First-principles data

matlockite-type BaFCl in P4/nmm, #129
functional: GW (G₀W₀@PBE)
calculated energy gap: 8.04 eV

CdSn5S6 in Pm, -1.5% biaxial strain in the (010) plane
functional: LDA
m_h* (harmonic average over directions): 0.285 m0